Computed values

PBEsol on r²SCAN+rVV10 geometries run on a free-standing (001) film of 6 cation layers cut from monoclinic (P21/c) ZrO2, with 1 NH3 taken up on each face per 27 Å² cell (remark: not checked against measurements; sensitive to the arrangement of H) finished: unsigned vacuum potential jump ΔV_vac between opposite faces = 0.00 eV
r²SCAN+rVV10 run on unsupported (110) nanosheet comprising 8 cationic layers of m-HfO2 (P21/c), with 3 × (O replaced by NH) on each face per 38 Å² cell (remark: not checked against measurements; sensitive to the arrangement of H) finished: unsigned vacuum potential jump ΔV_vac between opposite faces = 0.01 eV, ΔIP vs. bare film (bulk VBM reference, mean of both surfaces) = -0.80 eV
r²SCAN+rVV10 run on a free-standing (011) film of 8 cation layers cut from monoclinic (P21/c) Hf0.5Zr0.5O2, Hf and Zr in alternate planes, with 3 × (O replaced by NH) on each face per 38 Å² cell (remark: not checked against measurements; sensitive to the arrangement of H) finished: unsigned vacuum potential jump ΔV_vac between opposite faces = 0.03 eV, ΔIP vs. bare film (bulk VBM reference, mean of both surfaces) = -0.68 eV